Calculated properties

RbNaCdSe2 (I-4m2) by PBEsol (remark: doubtful) → one-third of the trace of the high-frequency dielectric tensor 5.492, directionally averaged long-wavelength refractive index 2.344
CsRb3Tl2In2Te4 (Pm) by PBE0-1/3 → calculated bandgap 2.57 eV
ZrSi2-type HfSi2, biaxial ε∥ = +0.5%, (010) plane by PBEsol → softest optical mode frequency at q = 0 (negative if unstable) 113.3 cm⁻¹
L11 PdAg (R-3m) by PBEsol → basal-plane ρλ 7.572 10⁻¹⁶ Ω m², c-axis resistivity scaling figure of merit (ρ0λ) 13.27 10⁻¹⁶ Ω m²
PbZn3TeSe2S (Pm) by MACE-MPA-0 (machine-learned potential) → transverse sound velocity vt of the polycrystalline aggregate 1.425 km s⁻¹, ΘD (elastic) 158.9 K
Mg2CdHgSe4 (Pm), biaxial ε∥ = +0.5%, (100) plane by r2SCAN → volume 29.0 Å^3/atom
GaAl4N2P3 (I-4m2), biaxial ε∥ = -0.8%, (001) plane by HISS+SOC → volume 15.4 Å^3/atom
Ca3SrNb2O9 (P-3m1) by r²SCAN+D3(BJ) → volume 14.9 Å^3/atom